DFT results

Bi<sub>2</sub>GaTiVO<sub>9</sub> (Cm), element: V; r²SCAN, with a core hole; mean E<sub>B</sub>(V 2p3/2) with the core hole included 514.74 eV; site-to-site spread in V 2p3/2 binding energy (max − min) 0.00 eV